DFT results

Within GGA-PBEsol, Rb2MgHgF6 [Fm-3m] (remark: without LO-TO splitting) is found to have a maximum zone-center phonon frequency (no LO-TO splitting) of 486 cm-1.

tetragonal Sn2InCu12 [I4/m, tetragonal] was studied in PET-OMAD-S (machine-learned potential), where its softest optical mode frequency at q = 0 (negative if unstable) equals 82.74 cm-1.

trigonal FeAcNaH6 [P3m1, trigonal] was studied in HSE, where its ΔH_f equals -0.37 eV/atom.

Within MACE-MPA-0 (machine-learned potential), Sc6N [P-31m] (remark: without LO-TO splitting) is found to have a maximum zone-center phonon frequency (no LO-TO splitting) of 404 cm-1.

Within GGA-PBEsol, orthorhombic Cu2CaO3 [Pmmn, orthorhombic] is found to have a density of states N(E) averaged over approximately E_F ± 0.4 eV of 0.284 states/eV per atom.

MnCo2Mg3 [P4/mmm] (on the lattice of MnCo2Tl3) was studied in r²SCAN, where its C13 equals 22.62 GPa, its C33 equals 38.50 GPa, its C44 equals 42.49 GPa, its maximum site-projected spin moment equals 4.544 μ_B, its ν_H equals 0.171 and its longitudinal sound velocity v_l (polycrystalline) equals 4.455 km/s.

triclinic C10H12N2O8S2 [P-1, triclinic] was studied in r2SCAN+D3(BJ), where its ΔH_f equals -0.46 eV/atom.

orthorhombic PtPdMo [Cmmm, orthorhombic] was studied in DFT-LDA, where its ΔH_f equals -0.26 eV/atom.